DFT results

* gaseous NbOCl3: PBE0-D3(BJ) magnitude of the electric dipole moment, μ 1.05 D, ε_HOMO -9.84 eV, computed HOMO-LUMO gap 6.52 eV, zero-point correction 18.8 kJ/mol, standard molar entropy at 298 K 355 J/(mol K)
* gaseous SiH3(iPr-amd), iPr-amd: N,N'-diisopropylacetamidinato: PBE0-D3(BJ) molecular dipole 3.18 D, ε_HOMO -6.26 eV, computed HOMO–LUMO gap 5.91 eV, ZPE correction to the electronic energy 710.4 kJ/mol, standard molar entropy at 298 K 501 J/(mol K), harmonic wavenumber of the strongest infrared band 1710 cm^-1
* aluminum–arsenic neutral-atom pair in isolation, sign convention: + for a positive As end, state: lowest found: scalar-relativistic r2SCAN dipole moment with the atoms 1.1 Å apart -0.83 D, dipole moment with the atoms 1.2 Å apart -1.14 D, dipole moment with the atoms 1.3 Å apart -1.53 D, dipole moment with the atoms 1.4 Å apart -1.93 D, dipole moment with the atoms 1.5 Å apart -2.31 D, dipole moment with the atoms 1.6 Å apart -2.63 D
* gaseous GaMe(NiPr2), name: (diisopropylamido)(methyl)gallium: ωB97M-V without VV10//ωB97X-D3(BJ) μ_tot 0.57 D
* gaseous AlH3(AsH3): PBE0-D3(BJ) molecular dipole 3.65 D, ε_HOMO -7.91 eV, computed HOMO–LUMO gap 7.02 eV, ZPE correction to the electronic energy 115.0 kJ/mol, standard molar entropy at 298 K 310 J/(mol K), harmonic wavenumber of the strongest infrared band 687 cm^-1
* gaseous ZrI3: PBE0-D3(BJ) molecular dipole 0.00 D, ε_HOMO -6.23 eV, computed HOMO–LUMO gap 3.33 eV, ZPE correction to the electronic energy 4.8 kJ/mol, standard molar entropy at 298 K 391 J/(mol K), harmonic wavenumber of the strongest infrared band 265 cm^-1
* gaseous RuCpEt(CO)2: PBE0-D3(BJ) molecular dipole 3.17 D, ε_HOMO -6.56 eV, computed HOMO–LUMO gap 5.87 eV, ZPE correction to the electronic energy 440.9 kJ/mol, standard molar entropy at 298 K 464 J/(mol K), harmonic wavenumber of the strongest infrared band 2063 cm^-1
* titanium–antimony neutral-atom pair in isolation, sign convention: + for a positive Sb end, state: lowest found: scalar-relativistic r2SCAN dipole moment with the atoms 0.25 Å apart 0.17 D, dipole moment with the atoms 0.3 Å apart 2.12 D, dipole moment with the atoms 0.35 Å apart 1.28 D, dipole moment with the atoms 0.4 Å apart 1.04 D, dipole moment with the atoms 0.45 Å apart -1.63 D, dipole moment with the atoms 0.5 Å apart -5.14 D
* gaseous N2, name: nitrogen: ωB97M-V without VV10//ωB97X-D3(BJ) μ_tot 0.00 D, mean static electronic polarizability volume α′ 1.78 Å^3
* gaseous CoF3, name: cobalt trifluoride: ωB97M-V without VV10//ωB97X-D3(BJ) μ_tot 0.01 D
* gaseous OsO2F2, name: difluorodioxoosmium: ωB97M-V without VV10//ωB97X-D3(BJ) μ_tot 1.54 D
* gaseous RhOCl, name: chlorooxorhodium: ωB97M-V without VV10//ωB97X-D3(BJ) μ_tot 2.52 D
* gaseous Nb(OEt)3, name: triethoxoniobium: ωB97M-V without VV10//ωB97X-D3(BJ) μ_tot 0.60 D
* gaseous PbI4: PBE0-D3(BJ) molecular dipole 0.00 D, ε_HOMO -7.99 eV, computed HOMO–LUMO gap 3.35 eV, ZPE correction to the electronic energy 5.4 kJ/mol, standard molar entropy at 298 K 435 J/(mol K), harmonic wavenumber of the strongest infrared band 180 cm^-1
* an isolated pair of neutral Sc and Cu atoms, lowest electronic state found, positive if the Cu end is positive: scalar-relativistic r2SCAN dipole moment with the atoms 0.2 Å apart 1.26 D, dipole moment with the atoms 0.25 Å apart 1.39 D, dipole moment with the atoms 0.3 Å apart -1.54 D, dipole moment with the atoms 0.35 Å apart -0.73 D, dipole moment with the atoms 0.4 Å apart -2.87 D, dipole moment with the atoms 0.45 Å apart -5.14 D
* gaseous GaH(OEt), name: ethoxohydridogallium: ωB97M-V without VV10//ωB97X-D3(BJ) μ_tot 1.31 D
* gaseous Co(CH3N(CH3)CH2CHN(CH3)CH3)Cl2: ωB97X-D3(BJ) (remark: spin-contaminated) μ_tot 6.86 D
* gaseous Hf(N(SiH3)2)I3: ωB97X-D3(BJ) μ_tot 2.38 D
* gaseous Al(C8H13O3)3 (C8H13O3 has SMILES CC([O-])=CC(=O)OC(C)(C)C), from the crystal with space group P21/c, 4 formula units per primitive cell: rev-vdW-DF2 total dipole moment μ_tot 3.36 D, d_avg(Al–O) 1.895 Å
* gaseous ZrCl3(OPh), name: trichloro(phenoxo)zirconium: ωB97M-V without VV10//ωB97X-D3(BJ) μ_tot 2.81 D
* gaseous Hf(CH3O)3(NH2): ωB97X-D3(BJ) μ_tot 0.35 D
* gaseous SnCl(OH), name: chloro(hydroxo)tin: ωB97M-V without VV10//ωB97X-D3(BJ) μ_tot 1.90 D
* carbon–germanium neutral-atom pair in isolation, sign convention: + for a positive Ge end, state: lowest found: scalar-relativistic r2SCAN dipole moment with the atoms 0.125 Å apart -1.35 D, dipole moment with the atoms 0.15 Å apart -0.87 D, dipole moment with the atoms 0.2 Å apart 0.42 D, dipole moment with the atoms 0.25 Å apart 1.55 D, dipole moment with the atoms 0.3 Å apart 2.59 D, dipole moment with the atoms 0.35 Å apart 3.45 D
* gaseous RhH(C2H4)2(acac)(OH), acac: acetylacetonate: ωB97X-D3(BJ) μ_tot 3.83 D